Calculated properties

compound & symmetry & system & experiment & method & result \\
\hline
dichromium boride (Cr$_{2}$B) & #140 & - & a = 5.18, c = 4.32 Å (CuAl2 type), density = 6.53 g/cm³ (CuAl2 type, theoretical (X-ray) density) & DFT (r2SCAN) & lattice constant a 5.109 Å; lattice constant c 4.245 Å; density 6.884 g/cm³; mean distance to the nearest neighbour 2.161 Å; mean distance from B to its 10 nearest neighbours 2.169 Å \\
Sr$_{4}$CuAuBi$_{2}$ & #129 & (2+2) SL & - & DFT (PBEsol) & formation energy -0.7 eV/atom \\